First-principles data

crystal & space group & system & functional & remark & result \\
\hline
SrCu3O4 & Cmmm & - & PBEsol+U & - & density of states N(E) averaged over approximately E_F ± 0.2 eV 0.253 states/eV per atom; spin polarization around the Fermi energy -14.70 %; largest single-site spin moment (m_max) 0.584 μB \\
HfTiMoNi & F-43m & - & PBEsol & - & density of states N(E) averaged over approximately E_F ± 0.2 eV 0.520 states/eV per atom; average Fermi velocity 3.435 10⁵ m/s; VRH shear modulus G 77.77 GPa; modulus of elasticity (Hill average) 203.3 GPa; elastic stiffness c11 288.4 GPa; elastic stiffness c12 119.0 GPa \\
Sc2CH2 & P-3m1 & (0001) biaxial strain, ε = +0.5% & LDA (VWN) & - & density of states N(E) averaged over approximately E_F ± 0.2 eV 0.152 states/eV per atom \\
RuB & P63/mmc & - & LDA & - & density of states N(E) averaged over approximately E_F ± 0.2 eV 0.816 states/eV per atom; average Fermi velocity 3.668 10⁵ m/s \\
hafnium trialuminide & Pm-3m & pressure: 12 GPa & HSE06 & - & density of states N(E) averaged over approximately E_F ± 0.2 eV 0.395 states/eV per atom; average Fermi velocity 8.400 10⁵ m/s \\
LiMn3S4F2 & P-3m1 & uniaxially strained by +2% along [11-20] & r2SCAN+rVV10 & - & density of states N(E) averaged over approximately E_F ± 0.2 eV 0.260 states/eV per atom; spin polarization around the Fermi energy 95.20 %; largest single-site spin moment (m_max) 4.144 μB; E_strain 1.667 meV per atom; uniaxial tensile stress (negative in compression) 1.750 GPa \\
Ba2AlSi3 & Imm2 & with the lattice vectors of Ca2AlSi3 & PBEsol & - & density of states N(E) averaged over approximately E_F ± 0.2 eV 0.470 states/eV per atom; free-carrier plasma energy averaged over all directions 3.064 eV; ρ × λ (directional average) 22.28 10⁻¹⁶ Ω m² \\
TiWAl & Cmcm & with the lattice vectors of VWAl & r2SCAN+SOC & - & density of states N(E) averaged over approximately E_F ± 0.2 eV 0.724 states/eV per atom \\
La2NiZn & R3m & - & AM05 & - & density of states N(E) averaged over approximately E_F ± 0.2 eV 0.956 states/eV per atom; average Fermi velocity 2.593 10⁵ m/s \\
MgPt2In & I4/mmm & (001) biaxial strain, ε = -1.5% & PBEsol & - & density of states N(E) averaged over approximately E_F ± 0.2 eV 0.214 states/eV per atom; average Fermi velocity 11.30 10⁵ m/s; E_strain 5.083 meV per atom; half-trace of the in-plane stress tensor (compression negative) -3.618 GPa \\
Ca2PdRh & Fm-3m & with the lattice vectors of Ca2PdAu & PBEsol & - & density of states N(E) averaged over approximately E_F ± 0.2 eV 0.413 states/eV per atom; free-carrier plasma energy averaged over all directions 5.014 eV; ρ × λ (directional average) 14.62 10⁻¹⁶ Ω m² \\
InGaPSb & P3m1 & - & r2SCAN+SOC & - & density of states N(E) averaged over approximately E_F ± 0.2 eV 0.093 states/eV per atom \\
MgSb2C2 & P-3m1 & - & PBEsol & doubtful: it relaxed to a cell whose proportions differ from the given one's by over 8% & density of states N(E) averaged over approximately E_F ± 0.2 eV 0.115 states/eV per atom \\
Ta2ZnAl & Amm2 & (001) biaxial strain, ε = +3% & PBEsol & - & density of states N(E) averaged over approximately E_F ± 0.2 eV 0.488 states/eV per atom; average Fermi velocity 3.780 10⁵ m/s; E_strain 29.01 meV per atom; half-trace of the in-plane stress tensor (compression negative) 9.339 GPa \\
RuCu2Al4 & I4/mmm & - & HSE06 & - & density of states N(E) averaged over approximately E_F ± 0.2 eV 0.353 states/eV per atom \\
Ti4InSiC2 & P-6m2 & - & LDA & - & density of states N(E) averaged over approximately E_F ± 0.2 eV 0.386 states/eV per atom \\
IrNiGe4 & P4/mmm & - & BLYP & - & density of states N(E) averaged over approximately E_F ± 0.2 eV 0.320 states/eV per atom \\
Mn2CdSi & P4/mmm & - & AM05 & - & density of states N(E) averaged over approximately E_F ± 0.2 eV 0.614 states/eV per atom; average Fermi velocity 3.482 10⁵ m/s; spin polarization around the Fermi energy -44.06 %; largest single-site spin moment (m_max) 2.197 μB \\
YGeS & P4/nmm & - & PBEsol & - & density of states N(E) averaged over approximately E_F ± 0.2 eV 0.320 states/eV per atom; VRH shear modulus G 54.03 GPa; modulus of elasticity (Hill average) 134.4 GPa; elastic stiffness c11 174.6 GPa; elastic stiffness c12 68.40 GPa; elastic stiffness c13 39.31 GPa \\
Sc2AgZn & P4/mmm & - & HSE06 & - & density of states N(E) averaged over approximately E_F ± 0.2 eV 0.563 states/eV per atom; average Fermi velocity 4.336 10⁵ m/s \\
MoV2C2 & R-3m & - & r2SCAN+rVV10+SOC & - & density of states N(E) averaged over approximately E_F ± 0.2 eV 0.714 states/eV per atom \\
Cr4N & Cmmm & pressure: 7.5 GPa & SCAN & - & density of states N(E) averaged over approximately E_F ± 0.2 eV 1.067 states/eV per atom \\
CoN & F-43m & at 9 GPa & PBEsol & - & density of states N(E) averaged over approximately E_F ± 0.2 eV 0.685 states/eV per atom; average Fermi velocity 5.156 10⁵ m/s \\
Mg4RhCu & I422 & - & PBEsol & - & density of states N(E) averaged over approximately E_F ± 0.2 eV 0.240 states/eV per atom \\
Sc3ZrSb2 & P-4m2 & - & MS0 & - & density of states N(E) averaged over approximately E_F ± 0.2 eV 0.755 states/eV per atom \\
PtCu2Al2 & P3m1 & - & LDA & - & density of states N(E) averaged over approximately E_F ± 0.2 eV 0.310 states/eV per atom \\
HfZrPtSe6 & P3m1 & - & rVV10 & - & density of states N(E) averaged over approximately E_F ± 0.2 eV 0.098 states/eV per atom \\
Y2Pt3AuAl2 & P3m1 & with the lattice vectors of Y2Pt3NiAl2 & r²SCAN & - & density of states N(E) averaged over approximately E_F ± 0.2 eV 0.487 states/eV per atom \\
BaHgAsH & P4/nmm & -1.5% biaxial strain parallel to (001), zero out-of-plane strain & PBEsol & - & density of states N(E) averaged over approximately E_F ± 0.2 eV 0.112 states/eV per atom; E_strain 3.254 meV per atom; half-trace of the in-plane stress tensor (compression negative) -1.779 GPa \\
Mo7Ir & Pm-3 & - & HSE06 & doubtful & density of states N(E) averaged over approximately E_F ± 0.2 eV 0.776 states/eV per atom \\
Mg2YPd2 & I4/mmm & - & PBEsol & - & density of states N(E) averaged over approximately E_F ± 0.2 eV 0.497 states/eV per atom \\
SrAuPtSi2 & I-4m2 & on the lattice of SrAuCuSi2 & WC & - & density of states N(E) averaged over approximately E_F ± 0.2 eV 0.479 states/eV per atom \\